Calculated properties

a surface of H–Si–CH$_2$–Si(O)–CH$_3$ dimers strained by +1% was studied in DFT (PBE), where its strain and steric energy penalty equals 1.14 eV per dimer.
the O-bridged dimer F–Si(O)–O–Si(CH$_2$)–CH$_3$ at an applied strain of +1% was studied in DFT (PBE), where its strain and steric energy penalty equals 1.73 eV per dimer and its ionization energy (IE) equals 4.83 eV.
the silicon dimer capped by HO (left) and F (right) was studied in DFT (PBE), where its strain and steric energy penalty equals 0.15 eV per dimer and its ionization energy (IE) equals 5.18 eV.
the dimerized H$_2$N–Si(NH)–Si–NH$_2$ surface strained by +1% was studied in DFT (PBE), where its strain and steric energy penalty equals 0.99 eV per dimer and its ionization energy (IE) equals 3.28 eV.
the NH-bridged silicon dimer with H$_2$N (left) and Br (right) terminations at +0.5% strain was studied in DFT (PBE), where its strain and steric energy penalty equals 0.35 eV per dimer and its ionization energy (IE) equals 4.68 eV.
the Si–NH–Si(O)(O) dimer capped with H$_2$N– (left) and –H (right) at a strain of −1% was studied in DFT (PBE), where its strain and steric energy penalty equals 0.55 eV per dimer and its ionization energy (IE) equals 3.89 eV.
the oxygen-bridged silicon dimer with NC– (left) and –CN (right) terminations at a strain of +0.5% was studied in DFT (PBE), where its strain and steric energy penalty equals 0.97 eV per dimer and its ionization energy (IE) equals 8.29 eV.
Within DFT (PBE), the H$_3$CO–Si(μ-O)Si(O)(O)–Br dimer structure subjected to +1% strain is found to have a strain and steric energy penalty of 0.59 eV per dimer and an ionization energy (IE) of 4.59 eV.